Crystal & Symmetry & Theory & Result \\
\hline
NiCoAs$_{2}$S$_{2}$ & No. 4 & r²SCAN & magnetic moment 0.17 μB per atom \\
ordered Mg$_{0.25}$Hg$_{0.5}$Cd$_{0.25}$S & No. 121 & r2SCAN+rVV10 & volumetric mass density 5.62 g cm⁻³; energy relative to competing phases 42 meV atom⁻¹; cohesive energy of the solid 2.82 eV per atom \\